Task: estimate the r2SCAN+rVV10 result for RbMgHF2 (P63/mmc).
Answer: magnetic moment per atom 0.00 μB/atom

Q: What does r2SCAN+rVV10 give for NaAu2P (I41/amd)?
A: The magnetic moment per atom is 0.00 μB/atom.

Q: What does r²SCAN give for AsSbSn₄Te₄ (No. 166)?
A: The magnetic moment per atom is 0.00 μB/atom.

Task: estimate the r²SCAN result for Ti4ZnInC2 (P-6m2).
Answer: magnetic moment per atom 0.00 μB/atom

Task: estimate the r²SCAN result for Li₂MgSi (No. 187).
Answer: magnetic moment per atom 0.00 μB/atom

Q: What does rev-vdW-DF2 give for SbAsO3 (P21)?
A: The magnetic moment per atom is 0.00 μB/atom.

Q: What does GGA-PBEsol give for BaN₃W (No. 1)?
A: The magnetic moment per atom is 0.00 μB/atom.

Q: What does r²SCAN give for B₁₈Li₈O (No. 12)?
A: The magnetic moment per atom is 0.00 μB/atom.

Task: estimate the GGA-PBE result for Ca₂MgN₆Si₃ (No. 1).
Answer: magnetic moment per atom 0.00 μB/atom

Task: estimate the r²SCAN result for Be₂Ta (No. 191).
Answer: magnetic moment per atom 0.00 μB/atom

Q: What does r²SCAN give for huntite C₄CaMg₃O₁₂?
A: The magnetic moment per atom is 0.00 μB/atom.

Q: What does r²SCAN give for LaPaPd₂Si₆ (No. 99) (remark: the magnetic order is undecided)?
A: The magnetic moment per atom is 0.00 μB/atom.

Q: What does r2SCAN+rVV10 give for CsTa₃Te₃ (No. 71)?
A: The magnetic moment per atom is 0.00 μB/atom.

Task: estimate the r²SCAN result for ErGeNbO₆ (No. 149) (remark: 4f moments left out).
Answer: magnetic moment per atom 0.00 μB/atom

Task: estimate the r²SCAN result for B₂CCo₂Y (No. 139).
Answer: magnetic moment per atom 0.00 μB/atom

Task: estimate the r2SCAN+rVV10 result for F₂OP₂Si (No. 2).
Answer: magnetic moment per atom 0.00 μB/atom

Q: What does r²SCAN give for F₄O₂PbU (No. 12)?
A: The magnetic moment per atom is 0.00 μB/atom.

Q: What does r²SCAN give for body-centered cubic silver(I) phosphate?
A: The magnetic moment per atom is 0.00 μB/atom.

Task: estimate the r²SCAN result for In₂Pt₃S₂ (No. 166).
Answer: magnetic moment per atom 0.00 μB/atom

Task: estimate the r²SCAN result for CsO₁₂Te₂V₃ (No. 173).
Answer: magnetic moment per atom 0.00 μB/atom

Q: What does r2SCAN+rVV10 give for Cs₂F₆KRh (No. 225)?
A: The magnetic moment per atom is 0.00 μB/atom.

Q: What does r²SCAN give for metavanadic acid (VO₂(OH)) (No. 9)?
A: The magnetic moment per atom is 0.00 μB/atom.

Q: What does r2SCAN+rVV10 give for Be(N3)Cl (P-6)?
A: The magnetic moment per atom is 0.00 μB/atom.

Task: estimate the HSE result for CdHfO₆SnSr (No. 146).
Answer: magnetic moment per atom 0.00 μB/atom

Task: estimate the r2SCAN+rVV10 result for BaPbSr (No. 11).
Answer: magnetic moment per atom 0.00 μB/atom

Q: What does r²SCAN give for In₃Mg (No. 139)?
A: The magnetic moment per atom is 0.00 μB/atom.

Q: What does rev-vdW-DF2 give for CaCu₂ (No. 74)?
A: The magnetic moment per atom is 0.00 μB/atom.

Q: What does r²SCAN give for F₉Pb₃Rb₂Tl (No. 38)?
A: The magnetic moment per atom is 0.00 μB/atom.

Task: estimate the r2SCAN+rVV10 result for Pb₇O(BO₃)(CO₃)₃(OH)₃ (No. 186).
Answer: magnetic moment per atom 0.00 μB/atom

Q: What does r2SCAN+rVV10 give for AgHPdPt (No. 156)?
A: The magnetic moment per atom is 0.00 μB/atom.

Task: estimate the r²SCAN result for Ni₂ScZn (No. 225).
Answer: magnetic moment per atom 0.00 μB/atom

Task: estimate the r2SCAN+rVV10 result for CaTe₂Y (No. 166).
Answer: magnetic moment per atom 0.00 μB/atom